{"compound": "MgO", "system": "Li–Li defect pair (Li_Mg–Li_Mg), charge 0, spin 1, about D2h symmetry, nucleus: Mg with 6 O at 2.04 to 2.12 Å, 2.1 Å from the atom with the most spin, mean of 4 alike", "method": "r²SCAN on HSE06 geometries", "remark": "HSE06, which gave the structure, may spread the hole too far", "CQ(²⁵Mg) [MHz]": 0.41, "atomic spin population (Voronoi partitioning) [electrons]": -0.001}
{"compound": "ferroelectric orthorhombic HfO2", "system": "Mg–Mg defect pair (Mg_Hf–Mg_Hf), charge -1, spin 1/2, about C1 symmetry, nucleus: Mg with 6 O at 2.05 to 2.30 Å, part of the defect, 3.19 Å from the atom with the most spin", "method": "r²SCAN on HSE06 geometries", "remark": "this charge is never the stable one; the electron may be partly the host's own", "CQ(²⁵Mg) [MHz]": -7.57, "atomic spin population (Voronoi partitioning) [electrons]": 0.008}